First-principles data

B at the Cu(111)/B1-TaN(111) CSL interface (Ta termination) (1 solute per 0.72 nm², 13:9 surface unit cell match, twist angle 13.9°, TaN strain -2.3% and -2.3%) was studied in r²SCAN (remark: not checked against measurements; an idealized interface, with no sites tried inside the TaN; the partner has distorted; the conductor would break within itself first), where its free-surface segregation energy (interstitial, bulk Cu reference, solute on the Cu fracture face, negative = binding) equals -0.34 eV.
the aqueous-phase reaction of the HF2⁻ anion with the cyclic silicon nitride cluster SiF2NH(SiH2NH) that breaks the Si–N bond of SiF2-NH (associative pathway, 3 additional explicit waters, etchant concentration 1 mol/L) was studied in DLPNO-CCSD(T)/CBS//B3LYP-D4 plus ωB97M-V/SMD solvation (remark: this method missed its lab check), where its relative Gibbs energy of the pre-reactive complex (25 °C, separated reactants as zero) equals 28.0 kJ/mol, its ΔG(INT1, adduct) at 25 °C relative to separated reactants equals -9.4 kJ/mol, its Gibbs free energy of TS2 (2 H transfers) relative to the separated reactants at 25 °C equals -7.4 kJ/mol, its ΔG(separated reactants → adduct Int2) at 25 °C equals -70.7 kJ/mol, its relative free energy ΔG of the adduct INT3 at 25 °C with the separated reactants as reference equals -72.0 kJ/mol and its free energy of the third transition state (Si-N bond breaking) with respect to the isolated reactants at 25 °C equals -69.7 kJ/mol.